Simulation summary

Calculations on the first transition state in the aqueous cleavage of the Si-O bond of SiF3-OSn(OH)3 (a cluster model of a silicate of Sn) by OH⁻ (3 further explicit waters, etchant at 1 mol/L, associative path; at this point: Si-O forms and H transfer) with ωB97M-V/SMD//B3LYP-D4 yield a Wiberg index of the scissile Si–O bond to the leaving group of 0.84, an IAO-derived charge of the silicon center of 2.00 e, a leaving O atom charge (IAO) of -1.07 e and a Wiberg bond index of the forming Si–O bond of 0.39.

With ωB97M-V/SMD//B3LYP-D4, we obtain for the intermediate in the aqueous cleavage of the Si-O bond of Si(CH3)(OH)2-OSiH3 (a cluster model of a low-k organosilicate) by acid hydrolysis with H3O⁺ (1 further explicit water, etchant at 1 mol/L, associative path; at this point: adduct) a Wiberg index of the scissile Si–O bond to the leaving group of 0.42, an IAO-derived charge of the silicon center of 1.80 e and a leaving O atom charge (IAO) of -0.84 e.

Calculations on the intermediate in the aqueous cleavage of the Si-O bond of SiH(CH3)2-OSiH3 (a cluster model of a silylated oxide or low-k film) by OH⁻ (3 further explicit waters, etchant at 1 mol/L, associative path; at this point: adduct) with ωB97M-V/SMD//B3LYP-D4 yield a Wiberg index of the scissile Si–O bond to the leaving group of 0.40, an IAO-derived charge of the silicon center of 1.36 e and a leaving O atom charge (IAO) of -1.02 e.

Calculations on the transition state in the aqueous cleavage of the Si-O bond of Si(CH2Cl)(CH3)2-OSiH3 (a cluster model of a silylated oxide or low-k film) by H3PO4 (3 further explicit waters, etchant at 1 mol/L, direct path with no adduct; at this point: Si-O forms, Si-O breaks and 3 H transfers) with ωB97M-V/SMD//B3LYP-D4 yield a Wiberg index of the scissile Si–O bond to the leaving group of 0.44, an IAO-derived charge of the silicon center of 1.49 e, a leaving O atom charge (IAO) of -0.91 e and a Wiberg bond index of the forming Si–O bond of 0.31.

Calculations on the first TS on the Si–O cleavage pathway for water attack on the SiO2 model cluster Si(OH)F2-OSiH3 in aqueous solution (1 further explicit water, in pure water, associative path; at this point: Si-O forms) with ωB97M-V/SMD//B3LYP-D4 yield a Wiberg index of the scissile Si–O bond to the leaving group of 0.73, an IAO-derived charge of the silicon center of 2.02 e, a leaving O atom charge (IAO) of -1.02 e and a Wiberg bond index of the forming Si–O bond of 0.22.

With ωB97M-V/SMD//B3LYP-D4, we obtain for the second transition state in the aqueous cleavage of the Si-O bond of Si(CH3)F2-OSiH3 (a cluster model of a low-k organosilicate) by acid hydrolysis with H3O⁺ (3 further explicit waters, etchant at 1 mol/L, associative path; at this point: H transfer) a Wiberg index of the scissile Si–O bond to the leaving group of 0.46, an IAO-derived charge of the silicon center of 1.90 e and a leaving O atom charge (IAO) of -0.94 e.

Calculations on the first transition state in the aqueous cleavage of the Si-O bond of Si(NH2)3-OSiH3 (a cluster model of silicon oxynitride) by HF2⁻ with NH4⁺ (3 further explicit waters, etchant at 1 mol/L, its parts already together, associative path; at this point: Si-F forms) with ωB97M-V/SMD//B3LYP-D4 yield a Wiberg index of the scissile Si–O bond to the leaving group of 0.70, an IAO-derived charge of the silicon center of 1.81 e, a leaving O atom charge (IAO) of -1.02 e and a Wiberg bond index of the forming Si–F bond of 0.13.

With ωB97M-V/SMD//B3LYP-D4, we obtain for the first intermediate in the aqueous cleavage of the Si-O bond of Si(OSiH3)F2-OSiH3 (a cluster model of SiO2) by HF2⁻ (6 further explicit waters, etchant at 1 mol/L, associative path; at this point: adduct) a Wiberg index of the scissile Si–O bond to the leaving group of 0.67, an IAO-derived charge of the silicon center of 1.99 e and a leaving O atom charge (IAO) of -1.01 e.

Calculations on the third transition state in the aqueous cleavage of the Si-O bond of Si(CH2CH2CF3)(OH)2-OSiH3 (a cluster model of a low-k film or a silane's monolayer) by water (helped by H3PO4) (3 further explicit waters, etchant at 1 mol/L, associative path; at this point: Si-O breaks and H transfer) with ωB97M-V/SMD//B3LYP-D4 yield a Wiberg index of the scissile Si–O bond to the leaving group of 0.40, an IAO-derived charge of the silicon center of 1.77 e and a leaving O atom charge (IAO) of -0.92 e.

With ωB97M-V/SMD//B3LYP-D4, we obtain for the second TS of Si-O bond breaking in the low-k organosilicate model cluster Si(CH3)(OH)2-OSiH3 by OH⁻ in aqueous solution (1 further explicit water, etchant at 1 mol/L, associative path; at this point: Si-O breaks) a Wiberg index of the scissile Si–O bond to the leaving group of 0.25, an IAO-derived charge of the silicon center of 1.79 e and a leaving O atom charge (IAO) of -1.05 e.

Calculations on the second transition state in the aqueous cleavage of the Si-O bond of SiF3-OSiH3 (a cluster model of SiO2) by H2O2 (keeping its O-O bond) (3 further explicit waters, etchant at 1 mol/L, associative path; at this point: H transfer) with ωB97M-V/SMD//B3LYP-D4 yield a Wiberg index of the scissile Si–O bond to the leaving group of 0.70, an IAO-derived charge of the silicon center of 2.02 e and a leaving O atom charge (IAO) of -1.03 e.

With ωB97M-V/SMD//B3LYP-D4, we obtain for the first transition state in the aqueous cleavage of the Si-O bond of Si(OH)2-O in the ring Si(OH)2O(SiH2O) (a cluster model of strained SiO2) by OH⁻ with N(CH3)4⁺ (3 further explicit waters, etchant at 1 mol/L, its parts already together, associative path; at this point: Si-O forms and 2 H transfers) a Wiberg index of the scissile Si–O bond to the leaving group of 0.51, an IAO-derived charge of the silicon center of 1.83 e, a leaving O atom charge (IAO) of -1.07 e and a Wiberg bond index of the forming Si–O bond of 0.40.

Calculations on the second transition state in the aqueous cleavage of the Si-O bond of Si(OH)F2-OH by HF2⁻ (3 further explicit waters, etchant at 1 mol/L, associative path; at this point: 2 H transfers) with ωB97M-V/SMD//B3LYP-D4 yield a Wiberg index of the scissile Si–O bond to the leaving group of 0.74, an IAO-derived charge of the silicon center of 2.01 e and a leaving O atom charge (IAO) of -0.95 e.

Calculations on the third transition state in the aqueous cleavage of the Si-O bond of Si(OSiH3)2(OH)-OH (a cluster model of SiO2) by H2PO4⁻ (3 further explicit waters, etchant at 1 mol/L, associative path; at this point: Si-O breaks) with ωB97M-V/SMD//B3LYP-D4 yield a Wiberg index of the scissile Si–O bond to the leaving group of 0.25, an IAO-derived charge of the silicon center of 1.89 e and a leaving O atom charge (IAO) of -0.75 e.

With ωB97M-V/SMD//B3LYP-D4, we obtain for the second transition state in the aqueous cleavage of the Si-O bond of Si(OH)3-OSi(CH3)3 (a cluster model of a silylated oxide or low-k film) by HF with H3O⁺ (3 further explicit waters, etchant at 1 mol/L, its parts already together, associative path; at this point: H transfer) a Wiberg index of the scissile Si–O bond to the leaving group of 0.50, an IAO-derived charge of the silicon center of 1.94 e and a leaving O atom charge (IAO) of -0.91 e.

With ωB97M-V/SMD//B3LYP-D4, we obtain for the third transition state in the aqueous cleavage of the Si-O bond of Si(NH2)3-OSiH3 (a cluster model of silicon oxynitride) by F⁻ with NH4⁺ (3 further explicit waters, etchant at 1 mol/L, its parts already together, associative path; at this point: Si-F forms) a Wiberg index of the scissile Si–O bond to the leaving group of 0.67, an IAO-derived charge of the silicon center of 1.81 e, a leaving O atom charge (IAO) of -1.01 e and a Wiberg bond index of the forming Si–F bond of 0.09.

Calculations on the second transition state for hydrolysis of the Si–O bond in the SiO2 cluster model Si(OH)F2-OSiH3 in water (6 further explicit waters, in pure water, associative path; at this point: H transfer) with ωB97M-V/SMD//B3LYP-D4 yield a Wiberg index of the scissile Si–O bond to the leaving group of 0.69, an IAO-derived charge of the silicon center of 1.96 e and a leaving O atom charge (IAO) of -1.02 e.

With ωB97M-V/SMD//B3LYP-D4, we obtain for the second transition state in the aqueous cleavage of the Si-O bond of SiF2-O in the ring SiF2O(SiH2O) (a cluster model of strained SiO2) by HF with H3O⁺ (3 further explicit waters, etchant at 1 mol/L, its parts already together, associative path; at this point: Si-O breaks and H transfer) a Wiberg index of the scissile Si–O bond to the leaving group of 0.33, an IAO-derived charge of the silicon center of 2.04 e and a leaving O atom charge (IAO) of -0.95 e.

With ωB97M-V/SMD//B3LYP-D4, we obtain for the first transition state in the aqueous cleavage of the Si-O bond of Si(OH)2-O in the ring Si(OH)2O(SiH2O)3 (a cluster model of SiO2) by HF with H3PO4 (3 further explicit waters, etchant at 1 mol/L, its parts already together, associative path; at this point: Si-F forms and H transfer) a Wiberg index of the scissile Si–O bond to the leaving group of 0.69, an IAO-derived charge of the silicon center of 1.91 e, a leaving O atom charge (IAO) of -1.01 e and a Wiberg bond index of the forming Si–F bond of 0.21.